According to TASK, Zn3PCl2I (Pm) has a harmonic mean of the directional hole effective masses of 0.459 mₑ.